## SiGe (I-4m2), (100) surface, 3.9 Å film, hydrogen-capped
PBE0@PBE results
VBM depth below vacuum: 5.7 eV

## Pb2ZrTaO6 (#123)
SCAN results
DOS within ~0.4 eV of E_F: 0.385 states/eV per atom